Calculated properties

Calculations on H–acac bond cleavage in adsorbed Hacac to give acac* and H* on the (321) face of Mo (Hacac: acetylacetone (enol), acac: acetylacetonate) with harmonic transition-state theory on RPBE//rev-vdW-DF2 yield a log10(k_1/s⁻¹), forward step, T = 200 °C of 8.4, a log10(k_1/s⁻¹), forward step, T = 300 °C of 9.2, a log10(k_1/s⁻¹), forward step, T = 400 °C of 9.8, a log10 of the backward rate constant in site⁻¹ s⁻¹ at 300 °C and unit coverages of -0.4 and a log10 of the reactive sticking coefficient at 300 °C of 0.0.

With harmonic transition-state theory on rev-vdW-DF2, we obtain for the reaction CH2C* + O* → CHC* + OH* on the Rh(111) surface (remark: this method missed its lab check on barriers) a 200 °C forward rate constant per site at unit coverages, log10(k/s⁻¹) of -1.7, a 300 °C forward rate constant per site at unit coverages, log10(k/s⁻¹) of 0.9, a 400 °C forward rate constant per site at unit coverages, log10(k/s⁻¹) of 2.8 and a log10 of the backward rate constant in site⁻¹ s⁻¹ at 300 °C and unit coverages of 5.4.